DFT results

## BaCa₂Ag₃ [P4/mmm]
DFT-r2SCAN results
reflectance trough wavelength: 620 nm
reflectance at the local minimum of the reflection spectrum: 46 %

## SmCuAl [P6̄2m]
DFT-r2SCAN results
imaginary part of the interband dielectric function at 0.5 eV: 51
imaginary part of the interband dielectric function at 0.75 eV: 39
imaginary part of the interband dielectric function at 1 eV: 36
imaginary part of the interband dielectric function at 1.25 eV: 28
imaginary part of the interband dielectric function at 1.5 eV: 28
imaginary part of the interband dielectric function at 2 eV: 21